First-principles data

DFT-LDA run on CuIn2Al3O8 (No. 8), -0.8% (001) biaxial strain finished: magnetic moment per atom = 0.00 μB per atom